Calculated properties

Q: What does r2SCAN meta-GGA give for Li2ScPuS4 (P2/m, No. 10)?
A: The μ0M is 0.37 T.